Compound; Space group; System; Theory; Remark; Result
Ni1 Pd2; I4/mmm; +2% uniaxial strain parallel to [001]; EAM (force field); -; "energy relative to the unstrained structure 1.255 meV per atom; longitudinal stress in uniaxial tension (+) or compression (−) 1.515 GPa"
Zr2Ag3; P4/nmm; +2% biaxial strain in the (100) plane; DFT (PBEsol); doubtful; energy relative to the unstrained structure 3.203 meV per atom